formula; system; theory; remark; theoretical mean energy of the minority-spin In p level in the gap (above the valence band edge) [eV]; theoretical bottom of the minority-spin In p level in the gap (above the valence band edge) [eV]; theoretical top of the minority-spin In p level in the gap (above the valence band edge) [eV]; filling of the minority-spin In p level in the gap [%]; share on In of the minority-spin In p level in the gap [%]
cubic SiC (3C, F-43m) doped with 4.5×10²⁰ cm⁻³ In (0.926% of the C sites); non-SOC calculation, ordered array of neutral impurities, host at its undoped r2SCAN lattice constants; TASK on r2SCAN geometries; not checked against measurements; 1.62; 1.56; 1.68; 67; 31
F-43m 3C-SiC with In impurities filling 3.7% of the C sites (N_In = 1.8×10²¹ cm⁻³); non-SOC calculation, ordered array of neutral impurities, host at its undoped r2SCAN lattice constants; r2SCAN; not checked against measurements; 1.73; 0.88; 2.35; 79; 31